Ta4Co2N (Fd-3m): theory against experiment

Lattice constant a
- calculated, GGA-PBE: 11.6 Å
- lab: 11.53 Å (eta (filled Ti2Ni type))